Computed values

ωB97M-V//ωB97X-D3(BJ) gives gaseous PH2(NCO) (name: (isocyanato)phosphine) a P 3p contribution to the orbital occupied by the extra electron in the fragmented anion of 72 %, a N 2p contribution to the orbital occupied by the extra electron in the fragmented anion of 13 %, an O 2p contribution to the orbital occupied by the extra electron in the fragmented anion of 6 % and an RMS radius of the excess-electron orbital in the fragmented anion of 2.0 angstrom.
ωB97M-V//ωB97X-D3(BJ) gives gaseous P(OH)2 (name: dihydroxophosphorus) (remark: a ground state's spin is unsure) a P 3p contribution to the orbital occupied by the extra electron in the fragmented anion of 74 %, an O 2p contribution to the orbital occupied by the extra electron in the fragmented anion of 23 % and an RMS radius of the excess-electron orbital in the fragmented anion of 1.7 angstrom.